La₂CuAu (Amm2, no. 38) was studied in r²SCAN, where its electrons' mean free path at 300 K equals 5.367 nm.